Calculated properties

r²SCAN+rVV10 run on triclinic Br1 Cs6 F35 Nb1 Ta5 [P1] finished: K0 = 18 GPa
r2SCAN run on tetragonal Ge1 Hf1 Zr2 [P4₂/n], (310) surface finished: γ_surf = 1.93 J/m2
r2SCAN run on orthorhombic Hf1 N3 Sc2 [Immm], H interstitial (Hᵢ) finished: binding energy of a single interstitial H atom = -1.60 eV, volume change on inserting one H atom = 3.4 Å3, change in total magnetization of the cell upon insertion of one H atom = 0.00 Bohr magnetons
r2SCAN run on tetragonal As1 Co1 Nd1 O1 [P4/nmm] finished: enthalpy of formation = -1.91 eV atom⁻¹
r²SCAN+rVV10 run on rhombohedral Bi3 Cs1 K3 La1 S8 [R-3m] finished: shear elastic modulus = 24 GPa, Young modulus = 60 GPa
HSE06 run on monoclinic Ge29 Se27 [Cm] finished: calculated E_gap = 0.00 eV
HSE06 run on tetragonal As4 Be1 Hg1 Si2 [I-4] finished: calculated min. direct gap = 1.84 eV
r2SCAN run on Ge34Sb5 [P-1], (001) surface (remark: on (001), O next to Ge, H to Sb) finished: r2SCAN activation energy for H₂O dissociation from the gas phase = 0.17 eV, kinetic barrier to dissociation of surface-bound H₂O with the r2SCAN meta-GGA = 0.73 eV, ETS for H₂O dissociation in r2SCAN = 0.17 eV, r2SCAN dissociative adsorption energy of H₂O (adjacent fragments) = -0.46 eV